Computed values

| Formula | Space group | Method | Result |
|---|---|---|---|
| Sr2MgUO6 | I4/m, tetragonal | DFT-HSE06 | theoretical smallest direct band-gap energy Eg,dir 4.06 eV |
| CdAlGeN3 | P21 | HSEsol | theoretical smallest direct band-gap energy Eg,dir 3.38 eV; ρ 5.94 g/cm³; ΔE vs. competing phases 15 meV atom⁻¹ |